[r2SCAN meta-GGA] Ni₂SnZr₂ (P4/mbm, No. 127): interband ε2 (0.5 eV) = 26, interband ε2 (0.75 eV) = 38, interband ε2 (1 eV) = 41, interband ε2 (1.25 eV) = 33, interband ε2 (1.5 eV) = 26, interband ε2 (2 eV) = 25
[r2SCAN meta-GGA] La3Ga3Si2 (Cmcm): interband ε2 (3 eV) = 15, interband ε2 (5 eV) = 8.6
[r2SCAN meta-GGA] Ba₃CaO₉Te₂ (P3̄m1, No. 164): interband ε2 (3 eV) = 0.35, interband ε2 (5 eV) = 1.9
[r2SCAN meta-GGA] Ta3Al2C (P4132): interband ε2 (0.5 eV) = 102, interband ε2 (0.75 eV) = 30, interband ε2 (1 eV) = 29, interband ε2 (1.25 eV) = 24, interband ε2 (1.5 eV) = 27, interband ε2 (2 eV) = 25
[r2SCAN meta-GGA] Ge₂V₂Y (I4/mmm, No. 139): interband ε2 (0.5 eV) = 27, interband ε2 (0.75 eV) = 27, interband ε2 (1 eV) = 23, interband ε2 (1.25 eV) = 23, interband ε2 (1.5 eV) = 23, interband ε2 (2 eV) = 23
[r2SCAN meta-GGA] HfZn2 (P63/mmc): interband ε2 (3 eV) = 13, interband ε2 (5 eV) = 13
[r2SCAN meta-GGA] AgIn₅Zr₄ (P4/mmm, No. 123): interband ε2 (3 eV) = 20, interband ε2 (5 eV) = 8.9
[r2SCAN meta-GGA] OSc (P6₃/m, No. 176): interband ε2 (3 eV) = 2.3, interband ε2 (5 eV) = 2.0
[r2SCAN meta-GGA] Cu₂InYb₂ (P4/mbm, No. 127): interband ε2 (0.5 eV) = 84, interband ε2 (0.75 eV) = 85, interband ε2 (1 eV) = 39, interband ε2 (1.25 eV) = 27, interband ε2 (1.5 eV) = 18, interband ε2 (2 eV) = 14
[r2SCAN meta-GGA] PPdSr (I4₁md, No. 109): interband ε2 (3 eV) = 4.4, interband ε2 (5 eV) = 4.9
[r2SCAN meta-GGA] AsCuSiZr (P4/nmm, No. 129): interband ε2 (3 eV) = 14, interband ε2 (5 eV) = 13
[r2SCAN meta-GGA] Au₄CuMg₂Sn (R3̄m, No. 166): interband ε2 (3 eV) = 8.1, interband ε2 (5 eV) = 3.6
[r2SCAN meta-GGA] SSi₃Zr₅ (P6₃/mcm, No. 193): interband ε2 (3 eV) = 15, interband ε2 (5 eV) = 12
[r2SCAN meta-GGA] Au₈Pd₃ (C2/m, No. 12): interband ε2 (0.5 eV) = 84, interband ε2 (0.75 eV) = 27, interband ε2 (1 eV) = 14, interband ε2 (1.25 eV) = 17, interband ε2 (1.5 eV) = 16, interband ε2 (2 eV) = 14
[r2SCAN meta-GGA] Ga₁₁Ti₄Zn (P4mm, No. 99): interband ε2 (0.5 eV) = 29, interband ε2 (0.75 eV) = 30, interband ε2 (1 eV) = 32, interband ε2 (1.25 eV) = 28, interband ε2 (1.5 eV) = 27, interband ε2 (2 eV) = 29
[r2SCAN+rVV10] La10Bi3Te3 (P-62m): interband ε2 (0.5 eV) = 39, interband ε2 (0.75 eV) = 33, interband ε2 (1 eV) = 29, interband ε2 (1.25 eV) = 21, interband ε2 (1.5 eV) = 16, interband ε2 (2 eV) = 7.8
[r2SCAN meta-GGA] Al₅BaIr₂ (Immm, No. 71): interband ε2 (0.5 eV) = 36, interband ε2 (0.75 eV) = 23, interband ε2 (1 eV) = 24, interband ε2 (1.25 eV) = 22, interband ε2 (1.5 eV) = 16, interband ε2 (2 eV) = 9.6
[r2SCAN meta-GGA] Au₂ScZr (P4/mmm, No. 123): interband ε2 (3 eV) = 7.7, interband ε2 (5 eV) = 7.4
[r2SCAN+rVV10] La4AuBr5 (C2/m): interband ε2 (0.5 eV) = 18, interband ε2 (0.75 eV) = 8.9, interband ε2 (1 eV) = 7.2, interband ε2 (1.25 eV) = 6.1, interband ε2 (1.5 eV) = 6.1, interband ε2 (2 eV) = 4.1
[r2SCAN meta-GGA] S₆ScY₅ (C2/m, No. 12): interband ε2 (0.5 eV) = 9.5, interband ε2 (0.75 eV) = 3.5, interband ε2 (1 eV) = 2.2, interband ε2 (1.25 eV) = 1.8, interband ε2 (1.5 eV) = 1.6, interband ε2 (2 eV) = 1.5
[r2SCAN meta-GGA] Hf₂InNb (P4/mmm, No. 123): interband ε2 (3 eV) = 20, interband ε2 (5 eV) = 11
[r2SCAN meta-GGA] Re₂Y (P6₃/mmc, No. 194): interband ε2 (3 eV) = 17, interband ε2 (5 eV) = 11
[r2SCAN meta-GGA] CaO₆Ra₂Ru (Fm3̄m, No. 225): interband ε2 (0.5 eV) = 0.76, interband ε2 (0.75 eV) = 0.11, interband ε2 (1 eV) = 1.6, interband ε2 (1.25 eV) = 6.4, interband ε2 (1.5 eV) = 2.7, interband ε2 (2 eV) = 3.9
[r2SCAN meta-GGA] CaIn₄Pt (Cmcm, No. 63): interband ε2 (3 eV) = 11, interband ε2 (5 eV) = 4.5
[r2SCAN meta-GGA] BaIn2Al2 (P4/nmm): interband ε2 (3 eV) = 16, interband ε2 (5 eV) = 4.1
[r2SCAN meta-GGA] CuMg₁₁Sr (C2/m, No. 12): interband ε2 (0.5 eV) = 151, interband ε2 (0.75 eV) = 69, interband ε2 (1 eV) = 44, interband ε2 (1.25 eV) = 38, interband ε2 (1.5 eV) = 28, interband ε2 (2 eV) = 14
[r2SCAN+rVV10] Ca2ScZrBi4 (P2/m): interband ε2 (0.5 eV) = 15, interband ε2 (0.75 eV) = 17, interband ε2 (1 eV) = 22, interband ε2 (1.25 eV) = 19, interband ε2 (1.5 eV) = 16, interband ε2 (2 eV) = 8.9
[r2SCAN meta-GGA] Sc4Pt3Ge (R-3m): interband ε2 (0.5 eV) = 77, interband ε2 (0.75 eV) = 41, interband ε2 (1 eV) = 24, interband ε2 (1.25 eV) = 16, interband ε2 (1.5 eV) = 12, interband ε2 (2 eV) = 8.4
[r2SCAN meta-GGA] CaHfRu6B4 (Pmmm): interband ε2 (0.5 eV) = 70, interband ε2 (0.75 eV) = 60, interband ε2 (1 eV) = 57, interband ε2 (1.25 eV) = 34, interband ε2 (1.5 eV) = 18, interband ε2 (2 eV) = 12
[r2SCAN meta-GGA] MoNb₁₄Zn (P4/mmm, No. 123): interband ε2 (0.5 eV) = 115, interband ε2 (0.75 eV) = 83, interband ε2 (1 eV) = 58, interband ε2 (1.25 eV) = 41, interband ε2 (1.5 eV) = 37, interband ε2 (2 eV) = 25
[r2SCAN meta-GGA] CrIrPt₂ (P4/mmm, No. 123): interband ε2 (3 eV) = 24, interband ε2 (5 eV) = 6.4
[r2SCAN meta-GGA] AlCu₂La₂ (P4/mbm, No. 127): interband ε2 (3 eV) = 11, interband ε2 (5 eV) = 6.0